Relaxed structures from a DFT study of interstitial H near the interface of orthorhombic Hf0.5Zr0.5O2(100) on amorphous Al2O3

They can include metastable forms and reference structures, such as a clean host or a free molecule. Learned potentials proposed many of the starting structures, and made any amorphous part.

A periodic cell (Al54HHf25O181Zr25, charge +1), relaxed in r2SCAN:
286
Lattice="11.3069 0 0 0.0483 11.343 0 0 0 24.4208" pbc="T T T"
O 7.107 3.948 0.027
O 6.187 1.589 0.079
O 3.613 8.179 0.11
O 7.505 8.707 0.135
O 4.482 10.776 0.091
O 1.378 3.401 0.158
O 4.689 4.477 0.223
O 8.614 6.116 0.157
O 10.076 10.076 0.385
O 8.998 2.171 0.515
O 11.123 6.447 0.516
O 1.804 10.976 0.534
Zr 6.425 11.086 0.927
Zr 1.908 1.642 1.13
Zr 8.86 4.242 1.144
Zr 4.135 6.385 1.055
Zr 11.101 8.319 1.238
Hf 1.071 5.061 1.413
Hf 9.877 0.61 1.547
Hf 5.537 3.033 1.454
Hf 7.543 7.206 1.507
Hf 3.252 9.729 1.455
O 3.785 1.813 1.801
O 8.169 10.943 1.969
O 10.647 4.039 2.073
O 1.553 8.587 2.067
O 5.926 6.152 2.232
O 9.439 7.911 2.418
O 0.415 1.129 2.498
O 2.793 5.63 2.529
O 5.091 10.204 2.467
O 7.308 3.402 2.553
O 6.067 1.208 2.693
O 3.87 7.988 2.728
O 1.631 3.388 2.778
O 8.368 5.663 2.799
O 10.584 10.253 2.855
O 0.374 6.4 3.102
O 7.096 8.529 3.112
O 2.648 10.928 3.126
O 9.396 1.75 3.224
O 4.876 3.924 3.22
Zr 4.351 0.637 3.711
Zr 8.805 9.652 3.7
Zr 11.146 2.887 3.776
Zr 2.116 7.424 3.785
Zr 6.59 5.12 3.864
Hf 7.557 1.836 4.063
Hf 3.069 4.08 4.106
Hf 9.881 6.362 4.071
Hf 5.326 8.653 4.081
Hf 0.807 10.892 4.09
O 3.17 2.015 4.623
O 0.945 8.855 4.647
O 7.714 11.11 4.624
O 10.001 4.331 4.662
O 5.447 6.612 4.7
O 0.15 1.273 5.133
O 2.416 5.818 5.136
O 9.217 8.089 5.091
O 4.689 10.387 5.123
O 6.941 3.522 5.186
O 5.799 1.301 5.365
O 1.308 3.551 5.408
O 8.098 5.825 5.396
O 3.556 8.123 5.376
O 10.36 10.367 5.426
O 8.842 2.016 5.832
O 4.346 4.285 5.842
O 11.129 6.557 5.821
O 6.623 8.846 5.811
O 2.085 11.075 5.838
Zr 1.957 1.785 6.397
Zr 8.755 4.074 6.412
Zr 4.235 6.359 6.401
Zr 11.009 8.626 6.394
Zr 6.512 10.901 6.378
Hf 9.99 0.612 6.712
Hf 5.501 2.873 6.734
Hf 0.97 5.14 6.724
Hf 7.767 7.418 6.71
Hf 3.264 9.694 6.727
O 3.792 1.709 7.295
O 10.589 3.981 7.304
O 6.09 6.243 7.255
O 1.547 8.565 7.289
O 8.323 10.821 7.309
O 0.463 1.104 7.74
O 2.739 5.654 7.729
O 7.265 3.404 7.768
O 9.528 7.941 7.761
O 5.054 10.198 7.804
O 6.154 1.147 8.032
O 8.452 5.67 8.028
O 3.918 7.949 7.992
O 10.661 10.196 8.027
O 1.622 3.384 8.055
O 9.411 1.757 8.488
O 4.903 3.974 8.495
O 0.38 6.275 8.486
O 7.173 8.517 8.462
O 2.696 10.795 8.502
Zr 4.389 0.594 9.044
Zr 11.123 2.855 9.049
Zr 6.626 5.151 9.023
Zr 2.135 7.386 8.999
Zr 8.856 9.72 9.063
Hf 0.836 10.827 9.285
Hf 7.607 1.845 9.392
Hf 3.098 4.009 9.364
Hf 9.888 6.38 9.358
Hf 5.377 8.614 9.37
O 5.406 6.564 9.824
O 3.182 1.968 9.935
O 0.93 8.798 9.901
O 10.05 4.346 9.989
O 7.721 11.177 9.981
O 0.203 1.19 10.305
O 2.432 5.734 10.268
O 7.042 3.572 10.359
O 9.317 8.113 10.396
O 4.749 10.35 10.517
O 8.072 5.875 10.628
O 3.543 8.074 10.649
O 10.31 10.45 10.638
O 5.742 1.369 10.716
O 1.312 3.477 10.743
O 6.781 8.92 11.011
O 8.902 2.016 11.181
O 4.394 4.247 11.203
O 2.094 10.906 11.192
O 11.094 6.585 11.293
Zr 1.873 1.552 11.545
Zr 8.677 4.099 11.638
Zr 4.158 6.29 11.61
Zr 11.095 8.78 11.638
Zr 6.519 10.909 11.716
Hf 0.905 5.068 11.929
Hf 7.853 7.491 11.898
Hf 3.405 9.555 12.102
Hf 10.002 0.583 12.185
Hf 5.358 2.77 12.218
O 5.967 6.809 12.359
O 3.451 1.966 12.739
O 10.499 4.161 12.675
O 8.443 10.656 12.72
O 2.499 5.863 12.76
O 1.536 8.514 12.757
O 0.357 1.619 12.945
O 7.105 3.516 12.994
O 9.681 8.126 13.087
O 11.122 10.335 13.136
O 6.128 0.984 13.218
O 8.549 5.781 13.22
O 5.231 9.815 13.182
O 3.841 7.74 13.405
O 9.39 2.058 13.923
O 1.405 3.803 13.937
Al 10.024 6.578 13.9
Al 5.621 7.838 13.883
O 7.412 8.174 13.88
O 2.863 10.435 13.891
Al 10.97 2.978 13.954
Al 2.143 7.158 14.006
O 4.439 3.775 14.148
Al 8.658 9.501 14.131
Al 2.934 2.844 14.198
O 0.391 6.223 14.187
Al 1.202 9.881 14.209
Al 7.899 2.84 14.408
Al 7.606 5.877 14.781
O 5.873 6.112 14.786
Al 6.361 0.413 14.867
Al 4.214 9.975 15.006
Al 4.449 5.16 15.199
O 7.653 10.568 15.234
O 2.746 5.816 15.349
O 1.547 8.367 15.265
Al 1.008 4.953 15.385
O 6.977 1.897 15.52
O 8.079 4.292 15.451
O 9.119 6.721 15.52
O 5.278 8.553 15.484
O 2.407 2.023 15.552
O 10.774 3.957 15.568
O 9.728 9.262 15.616
O 0.765 10.942 15.648
H 9.277 7.701 15.724
O 4.966 0.029 15.805
Al 1.675 0.857 16.514
O 3.215 9.92 16.502
Al 10.987 9.982 16.631
Al 9.354 4.053 16.69
Al 2.185 8.618 16.928
Al 8.331 10.263 16.855
O 4.445 4.895 16.954
Al 6.104 8.171 17
Al 7.332 1.968 17.224
O 1.149 5.257 17.211
O 9.083 2.382 17.252
O 6.674 6.464 17.393
O 7.843 8.618 17.382
Al 2.917 5.661 17.5
Al 4.327 10.986 17.492
O 9.854 10.966 17.539
O 7.359 0.261 17.728
O 0.508 1.449 17.73
O 3.08 7.381 17.769
O 0.701 9.142 17.812
O 2.776 0.584 17.877
O 6.459 3.217 17.939
Al 5.947 4.856 17.904
O 5.302 9.41 17.922
O 8.938 5.136 18.022
Al 8.464 6.956 18.008
Al 10.152 1.274 18.154
O 10.285 7.157 18.347
Al 0.2 5.858 18.61
O 5.074 0.294 18.978
Al 1.654 1.084 19.184
O 3.096 5.341 19.306
Al 0.044 8.347 19.341
Al 6.912 0.067 19.443
O 1.204 6.993 19.5
Al 4.971 9.223 19.613
O 5.867 4.961 19.667
O 10.157 2.071 19.764
O 1.658 2.835 19.754
O 10.838 4.698 19.765
O 7.928 6.856 19.78
Al 3.037 7.249 19.772
O 3.199 9.203 19.844
O 4.961 7.479 19.862
Al 9.05 5.094 20.014
O 0.532 11.194 19.988
O 8.697 0.128 20.148
Al 3.034 3.874 20.25
O 9.821 8.91 20.166
O 6.769 1.618 20.334
O 4.437 2.838 20.295
O 8.113 3.672 20.325
O 6.398 9.989 20.342
Al 4.472 1.08 20.428
Al 0.057 3.159 20.41
Al 6.256 3.372 20.432
Al 6.253 6.469 20.389
O 2.782 0.55 20.515
Al 8.56 1.926 20.656
Al 10.232 10.61 20.673
Al 2.051 10.255 20.757
O 0.828 8.94 20.983
Al 8.913 7.719 21.201
O 9.307 5.991 21.574
O 3.029 7.17 21.808
O 2.498 4.288 21.939
O 5.018 0.299 21.959
O 0.188 2.736 22.119
O 6.402 6.266 22.106
O 7.731 8.726 22.067
Al 6.337 10.292 22.092
O 6.19 3.531 22.255
O 8.705 2.061 22.421
O 0.457 6.348 22.442
Al 0.275 8.11 22.419
O 2.777 10.105 22.425
O 10.308 10.571 22.425
Al 2.119 5.896 22.647
O 5.288 8.9 22.558
Al 3.583 8.558 22.804
Al 1.771 2.967 22.91
O 9.862 7.989 22.902
Al 3.654 0.147 23.095
Al 6.575 7.798 23.142
Al 10.06 5.993 23.31
O 2.724 1.596 23.388
Al 7.229 2.494 23.352
Al 10.163 2.455 23.432
Al 6.035 4.979 23.409
Al 8.847 9.603 23.423
O 7.434 10.883 23.387
O 10.03 4.217 23.773
O 0.816 8.928 23.842
Al 0.256 10.675 23.826
O 11.148 1.093 24.237
O 2.411 5.834 24.377
O 5.916 6.689 24.354

A periodic cell (Al54HHf25O181Zr25, charge +1), relaxed in r2SCAN:
286
Lattice="11.3069 0 0 0.0483 11.343 0 0 0 24.4208" pbc="T T T"
O 7.109 3.948 0.034
O 6.193 1.581 0.084
O 3.619 8.172 0.108
O 7.517 8.685 0.112
O 4.486 10.762 0.085
O 1.39 3.393 0.169
O 4.689 4.468 0.221
O 8.621 6.112 0.16
O 10.078 10.068 0.377
O 8.988 2.169 0.509
O 11.128 6.445 0.511
O 1.809 10.971 0.526
Zr 6.423 11.083 0.932
Zr 1.911 1.631 1.138
Zr 8.861 4.243 1.148
Zr 4.139 6.378 1.051
Zr 11.101 8.315 1.234
Hf 1.074 5.058 1.416
Hf 9.874 0.605 1.548
Hf 5.538 3.031 1.457
Hf 7.548 7.207 1.505
Hf 3.253 9.724 1.456
O 3.788 1.81 1.803
O 8.168 10.934 1.962
O 10.648 4.036 2.073
O 1.552 8.586 2.064
O 5.928 6.159 2.226
O 9.44 7.912 2.417
O 0.412 1.129 2.499
O 2.793 5.631 2.527
O 5.09 10.205 2.466
O 7.307 3.404 2.559
O 6.069 1.207 2.697
O 3.869 7.989 2.73
O 1.629 3.389 2.784
O 8.367 5.664 2.802
O 10.58 10.256 2.853
O 0.372 6.4 3.101
O 7.095 8.531 3.109
O 2.645 10.933 3.119
O 9.392 1.749 3.222
O 4.875 3.929 3.219
Zr 4.35 0.639 3.715
Zr 8.804 9.653 3.704
Zr 11.142 2.889 3.781
Zr 2.114 7.425 3.787
Zr 6.588 5.124 3.866
Hf 7.555 1.841 4.07
Hf 3.068 4.082 4.11
Hf 9.88 6.365 4.075
Hf 5.326 8.653 4.084
Hf 0.804 10.895 4.093
O 3.167 2.017 4.622
O 0.943 8.858 4.646
O 7.711 11.112 4.623
O 9.995 4.333 4.665
O 5.444 6.612 4.702
O 0.145 1.276 5.136
O 2.411 5.821 5.136
O 9.213 8.092 5.094
O 4.687 10.389 5.121
O 6.936 3.53 5.196
O 5.797 1.306 5.367
O 1.303 3.553 5.41
O 8.094 5.83 5.404
O 3.554 8.124 5.38
O 10.358 10.371 5.425
O 8.837 2.022 5.836
O 4.342 4.288 5.845
O 11.124 6.562 5.82
O 6.62 8.847 5.813
O 2.083 11.079 5.837
Zr 1.952 1.788 6.401
Zr 8.746 4.082 6.421
Zr 4.23 6.362 6.408
Zr 11.005 8.63 6.396
Zr 6.508 10.904 6.381
Hf 9.985 0.616 6.716
Hf 5.499 2.878 6.742
Hf 0.964 5.145 6.726
Hf 7.761 7.422 6.723
Hf 3.259 9.696 6.731
O 3.789 1.716 7.291
O 10.58 3.988 7.307
O 6.081 6.252 7.269
O 1.54 8.571 7.29
O 8.321 10.819 7.305
O 0.457 1.111 7.747
O 2.732 5.658 7.729
O 7.264 3.412 7.79
O 9.525 7.948 7.773
O 5.048 10.203 7.801
O 6.152 1.153 8.029
O 8.438 5.681 8.045
O 3.908 7.954 8.003
O 10.66 10.202 8.025
O 1.611 3.39 8.052
O 9.401 1.759 8.492
O 4.898 3.985 8.497
O 0.37 6.285 8.478
O 7.168 8.523 8.471
O 2.687 10.802 8.5
Zr 4.384 0.596 9.039
Zr 6.615 5.161 9.043
Zr 2.122 7.397 9.008
Zr 11.111 2.864 9.051
Zr 8.855 9.725 9.067
Hf 0.827 10.833 9.293
Hf 7.596 1.861 9.404
Hf 3.087 4.028 9.358
Hf 9.884 6.394 9.372
Hf 5.374 8.614 9.384
O 5.394 6.569 9.845
O 3.179 1.981 9.921
O 0.927 8.812 9.914
O 10.044 4.359 9.99
O 7.71 11.182 9.969
O 0.185 1.198 10.323
O 2.429 5.749 10.264
O 6.99 3.578 10.4
O 9.292 8.124 10.426
O 4.744 10.353 10.511
O 10.312 10.445 10.627
O 5.731 1.367 10.7
O 1.305 3.492 10.73
O 8.072 5.874 10.663
O 3.534 8.087 10.663
O 6.757 8.91 11.035
O 8.886 2.042 11.173
O 4.358 4.266 11.204
O 11.097 6.606 11.244
O 2.103 10.927 11.189
Zr 1.889 1.572 11.535
Zr 4.126 6.304 11.627
Zr 8.677 4.125 11.666
Zr 11.076 8.774 11.653
Zr 6.516 10.912 11.708
Hf 0.849 5.072 11.918
Hf 7.858 7.492 11.95
Hf 3.397 9.578 12.106
Hf 10.023 0.608 12.154
Hf 5.383 2.806 12.174
O 5.964 6.776 12.385
O 3.466 1.985 12.728
O 10.483 4.108 12.653
O 8.45 10.7 12.669
O 2.413 5.924 12.751
O 1.52 8.536 12.774
O 0.389 1.619 12.948
O 7.115 3.549 13.015
O 11.116 10.364 13.126
O 6.16 1.038 13.191
O 9.679 8.168 13.158
O 5.193 9.895 13.198
O 8.581 5.839 13.332
O 3.842 7.743 13.409
O 7.374 8.299 13.832
O 9.401 1.998 13.906
Al 10.975 2.957 13.944
O 1.393 3.844 13.895
Al 5.633 7.802 13.892
O 2.842 10.449 13.903
Al 2.103 7.184 14.02
O 4.429 3.82 14.113
Al 8.664 9.574 14.084
Al 2.927 2.887 14.165
Al 1.183 9.916 14.209
O 0.283 6.263 14.314
Al 9.905 6.766 14.253
Al 7.883 2.734 14.373
Al 6.29 0.415 14.826
O 5.894 6.098 14.829
Al 7.607 5.71 14.853
Al 4.189 9.961 15.001
Al 4.433 5.173 15.195
O 7.625 10.627 15.175
O 2.732 5.832 15.341
O 1.527 8.4 15.276
Al 0.989 4.947 15.381
O 6.926 1.869 15.52
O 8.091 4.134 15.47
O 5.242 8.525 15.473
O 2.389 2.118 15.553
O 10.808 3.87 15.573
O 9.722 9.437 15.585
O 0.792 10.989 15.658
O 4.928 0.024 15.798
O 8.886 6.656 15.76
H 8.324 8.253 16.319
Al 1.674 0.932 16.508
O 3.239 9.881 16.534
Al 11.013 10.023 16.635
Al 9.394 3.931 16.671
Al 8.38 10.399 16.753
O 4.431 4.88 16.947
Al 2.182 8.602 16.936
Al 6.007 8.083 16.981
O 7.856 8.613 17.125
Al 7.314 1.957 17.212
O 1.158 5.216 17.216
O 9.077 2.291 17.265
O 6.663 6.433 17.427
Al 2.91 5.642 17.502
Al 4.327 10.978 17.488
O 9.873 10.96 17.587
O 7.347 0.242 17.712
O 0.508 1.471 17.748
O 2.787 0.609 17.85
Al 8.57 6.73 17.803
O 3.106 7.364 17.756
O 0.699 9.138 17.808
O 6.443 3.193 17.947
Al 5.911 4.821 17.924
O 5.378 9.386 17.924
O 9.006 4.989 18.021
Al 10.165 1.252 18.219
O 10.311 7.102 18.304
Al 0.224 5.821 18.616
O 5.077 0.258 18.98
Al 1.669 1.085 19.179
O 3.108 5.33 19.308
Al 0.042 8.32 19.314
Al 6.93 0.058 19.436
O 1.224 6.985 19.478
Al 4.999 9.216 19.611
O 5.853 4.937 19.68
O 7.987 6.791 19.695
O 10.173 2.092 19.796
O 1.676 2.83 19.768
O 10.864 4.706 19.808
Al 3.06 7.237 19.774
O 3.221 9.189 19.829
O 4.995 7.468 19.85
Al 9.063 5.079 20.023
O 0.538 11.194 19.972
O 8.728 0.136 20.112
O 9.824 8.894 20.13
O 6.778 1.6 20.333
O 4.446 2.817 20.302
O 8.109 3.664 20.336
Al 3.052 3.866 20.26
O 6.427 9.983 20.34
Al 4.481 1.061 20.427
Al 0.083 3.163 20.438
Al 6.303 6.452 20.352
O 2.792 0.531 20.498
Al 6.261 3.356 20.451
Al 8.569 1.926 20.663
Al 2.061 10.238 20.741
Al 10.248 10.59 20.658
O 0.826 8.931 20.962
Al 8.921 7.697 21.162
O 9.303 5.981 21.58
O 3.04 7.164 21.798
O 2.515 4.285 21.946
O 5.02 0.281 21.956
O 7.742 8.7 22.04
O 0.209 2.733 22.14
O 6.429 6.249 22.079
Al 6.342 10.282 22.092
O 6.2 3.509 22.268
O 8.718 2.05 22.424
O 0.465 6.345 22.433
Al 0.281 8.107 22.41
O 2.784 10.092 22.412
O 10.314 10.558 22.41
O 5.299 8.885 22.546
Al 2.126 5.894 22.645
Al 3.595 8.549 22.802
Al 1.791 2.967 22.924
O 9.871 7.982 22.888
Al 3.655 0.134 23.093
Al 6.589 7.774 23.119
Al 10.064 5.992 23.309
O 2.736 1.588 23.388
Al 7.254 2.486 23.375
Al 10.173 2.453 23.437
Al 6.041 4.97 23.401
Al 8.853 9.583 23.409
O 7.442 10.866 23.38
O 10.035 4.214 23.776
O 0.821 8.925 23.834
Al 0.255 10.669 23.821
O 11.145 1.085 24.241
O 5.914 6.672 24.33
O 2.413 5.829 24.374

A periodic cell (Al54HHf25O181Zr25, net moment 1 μB), relaxed in r2SCAN:
286
Lattice="11.3069 0 0 0.0483 11.343 0 0 0 24.4208" pbc="T T T"
O 7.128 3.962 0.024
O 6.193 1.601 0.069
O 1.392 3.416 0.149
O 3.65 8.18 0.13
O 7.583 8.659 0.087
O 4.54 10.766 0.125
O 4.708 4.483 0.205
O 8.644 6.101 0.158
O 10.096 10.076 0.381
O 8.982 2.158 0.482
O 11.148 6.463 0.498
O 1.857 11.007 0.515
Zr 6.441 11.128 0.978
Zr 1.923 1.669 1.148
Zr 4.168 6.385 1.065
Zr 8.873 4.239 1.16
Zr 11.12 8.315 1.294
Hf 1.088 5.077 1.415
Hf 5.549 3.053 1.452
Hf 7.57 7.208 1.508
Hf 3.278 9.737 1.486
Hf 9.888 0.614 1.554
O 3.803 1.826 1.784
O 8.192 10.937 1.966
O 10.67 4.041 2.058
O 1.581 8.619 2.086
O 5.951 6.15 2.209
O 9.441 7.915 2.427
O 0.428 1.131 2.492
O 7.321 3.409 2.547
O 2.804 5.644 2.524
O 5.112 10.221 2.491
O 6.083 1.22 2.683
O 3.893 7.998 2.733
O 1.645 3.396 2.771
O 8.383 5.665 2.792
O 10.594 10.256 2.852
O 0.377 6.444 3.067
O 7.103 8.537 3.094
O 2.665 10.947 3.124
O 9.406 1.766 3.202
O 4.883 3.938 3.206
Zr 4.371 0.645 3.74
Zr 8.816 9.659 3.726
Zr 11.164 2.892 3.789
Zr 2.14 7.436 3.802
Zr 6.6 5.132 3.876
Hf 7.573 1.848 4.079
Hf 3.083 4.085 4.119
Hf 9.892 6.37 4.083
Hf 5.347 8.662 4.104
Hf 0.822 10.896 4.104
O 3.18 2.022 4.615
O 10.016 4.338 4.648
O 0.955 8.861 4.645
O 7.718 11.122 4.609
O 5.449 6.615 4.685
O 0.156 1.278 5.126
O 2.418 5.823 5.124
O 9.225 8.095 5.093
O 4.695 10.398 5.135
O 6.949 3.532 5.179
O 5.81 1.311 5.351
O 1.322 3.55 5.403
O 8.106 5.835 5.38
O 3.568 8.13 5.379
O 10.372 10.373 5.416
O 8.853 2.021 5.815
O 4.358 4.291 5.831
O 11.141 6.563 5.801
O 6.642 8.854 5.795
O 2.092 11.079 5.833
Zr 1.968 1.786 6.424
Zr 8.756 4.085 6.423
Zr 4.231 6.366 6.418
Zr 11.017 8.635 6.409
Zr 6.518 10.915 6.404
Hf 9.995 0.615 6.723
Hf 0.972 5.142 6.732
Hf 7.772 7.427 6.723
Hf 5.499 2.869 6.753
Hf 3.265 9.699 6.758
O 6.09 6.257 7.241
O 3.804 1.706 7.29
O 10.593 3.982 7.292
O 1.548 8.563 7.282
O 8.343 10.807 7.277
O 0.466 1.111 7.738
O 2.739 5.659 7.71
O 7.266 3.417 7.758
O 9.536 7.946 7.763
O 5.066 10.189 7.805
O 6.189 1.145 8.002
O 8.461 5.671 7.992
O 3.907 7.951 8.001
O 10.669 10.203 8.018
O 1.623 3.387 8.054
O 0.376 6.279 8.45
O 9.408 1.781 8.465
O 4.899 3.976 8.488
O 7.163 8.511 8.451
O 2.682 10.787 8.495
Zr 6.625 5.167 9.018
Zr 2.126 7.373 9.014
Zr 4.429 0.551 9.074
Zr 11.118 2.86 9.06
Zr 8.855 9.725 9.079
Hf 0.837 10.812 9.305
Hf 7.617 1.859 9.408
Hf 3.109 3.974 9.387
Hf 9.886 6.404 9.356
Hf 5.379 8.582 9.412
O 5.361 6.535 9.827
O 3.178 1.944 9.947
O 0.909 8.789 9.898
O 7.759 11.196 9.939
O 10.081 4.38 10.003
O 2.425 5.705 10.246
O 0.173 1.186 10.309
O 7.031 3.599 10.343
O 9.285 8.122 10.423
O 8.057 5.901 10.546
O 4.632 10.304 10.555
O 10.311 10.435 10.634
O 5.724 1.4 10.694
O 1.294 3.462 10.727
O 3.492 8.036 10.668
O 6.761 8.902 10.999
O 8.898 2.043 11.165
O 4.349 4.228 11.226
O 11.11 6.612 11.185
O 2.042 10.88 11.216
Zr 1.87 1.532 11.538
Zr 8.62 4.169 11.648
Zr 4.083 6.264 11.645
Zr 11.053 8.761 11.641
Zr 6.48 10.875 11.654
Hf 0.779 5.044 11.871
Hf 7.859 7.434 11.953
Hf 3.39 9.534 12.114
Hf 9.994 0.61 12.16
Hf 5.319 2.717 12.223
O 5.893 6.852 12.343
O 10.445 4.13 12.675
O 2.316 5.909 12.749
O 8.443 10.701 12.705
O 3.403 1.975 12.78
O 1.487 8.531 12.794
O 0.366 1.637 12.951
O 7.078 3.415 12.974
O 8.322 5.726 13.098
O 9.651 8.098 13.126
O 11.084 10.35 13.134
O 6.064 0.949 13.213
O 5.179 9.779 13.271
O 3.791 7.686 13.432
O 7.367 8.27 13.837
O 9.403 1.98 13.932
Al 5.601 7.84 13.883
O 2.845 10.475 13.896
Al 10.943 2.976 13.956
O 1.342 3.868 13.959
Al 2.08 7.168 14.033
O 4.379 3.825 14.139
Al 8.65 9.525 14.055
Al 2.873 2.905 14.196
Al 1.189 9.924 14.163
Al 7.881 2.718 14.357
O 0.27 6.385 14.507
Al 7.628 5.713 14.706
Al 10.108 7.335 14.712
Al 6.371 0.32 14.812
O 5.9 6.095 14.796
Al 4.195 9.967 14.988
Al 4.448 5.191 15.194
O 1.576 8.438 15.272
O 7.757 10.552 15.262
O 8.039 4.132 15.429
Al 0.93 4.97 15.416
O 2.736 5.845 15.387
O 10.001 9.029 15.429
O 6.968 1.798 15.5
O 5.203 8.508 15.509
O 2.376 2.108 15.588
O 10.771 3.88 15.621
O 0.764 10.997 15.617
O 8.834 6.59 15.713
O 5.055 11.322 15.82
Al 1.675 0.889 16.5
O 3.203 9.967 16.527
Al 10.979 10.015 16.535
Al 9.323 4.001 16.659
Al 2.212 8.634 16.903
O 4.422 4.881 16.956
Al 6.06 8.149 16.994
Al 8.169 10.294 16.951
Al 7.285 1.98 17.19
O 1.162 5.253 17.246
O 9.037 2.341 17.295
O 7.812 8.615 17.326
Al 2.913 5.685 17.438
O 6.576 6.459 17.44
O 9.779 10.912 17.432
Al 4.333 11.004 17.491
Al 8.425 6.834 17.593
H 10.761 7.812 17.589
O 0.46 1.345 17.749
O 0.643 9.1 17.744
O 7.267 0.286 17.765
O 3.079 7.403 17.784
O 2.788 0.637 17.874
O 6.398 3.192 17.946
Al 5.908 4.839 17.914
O 5.32 9.434 17.926
O 8.889 5.074 18.002
O 10.301 7.042 17.959
Al 10.09 1.215 18.163
Al 0.275 5.898 18.632
O 5.015 0.261 19.053
Al 1.628 1.06 19.159
O 3.038 5.377 19.305
Al 6.861 0.104 19.476
O 1.17 7.138 19.492
Al 0.36 8.719 19.532
Al 4.995 9.258 19.616
O 1.646 2.838 19.714
O 10.836 4.752 19.732
O 5.855 4.967 19.678
O 8.022 6.832 19.698
O 10.207 2.045 19.779
Al 3.086 7.249 19.776
O 3.207 9.225 19.849
O 4.998 7.508 19.86
O 0.538 10.937 19.875
Al 9.009 5.135 19.95
O 8.722 0.143 20.051
O 9.977 8.872 20.123
Al 3.023 3.883 20.224
O 4.426 2.845 20.298
O 8.125 3.679 20.299
Al 6.33 6.494 20.33
O 6.785 1.631 20.359
Al 0.06 3.205 20.395
Al 6.261 3.383 20.447
O 6.421 10.009 20.369
Al 4.414 1.097 20.474
O 2.703 0.585 20.553
Al 8.578 1.957 20.639
Al 10.185 10.609 20.677
Al 2.155 10.269 20.873
Al 8.986 7.693 21.149
O 0.991 8.952 21.195
O 9.338 5.972 21.558
O 3.09 7.157 21.81
O 2.513 4.281 21.919
O 5.011 0.315 21.976
O 7.807 8.717 22.012
O 0.208 2.747 22.099
O 6.466 6.264 22.058
Al 6.343 10.312 22.122
O 6.222 3.528 22.259
O 8.732 2.054 22.397
O 0.503 6.316 22.44
O 10.324 10.585 22.411
Al 0.328 8.064 22.526
O 2.892 10.109 22.485
O 5.351 8.887 22.561
Al 2.17 5.883 22.65
Al 3.659 8.535 22.832
Al 1.784 2.974 22.91
O 9.907 7.975 22.885
Al 6.654 7.775 23.105
Al 3.698 0.171 23.182
Al 10.07 5.973 23.305
O 2.756 1.619 23.382
Al 7.278 2.498 23.377
Al 10.18 2.452 23.424
Al 6.065 4.989 23.395
Al 8.87 9.582 23.423
O 7.459 10.871 23.393
O 10.045 4.205 23.768
O 0.845 8.939 23.911
Al 0.275 10.677 23.853
O 11.164 1.099 24.231
O 5.937 6.685 24.312
O 2.442 5.839 24.374
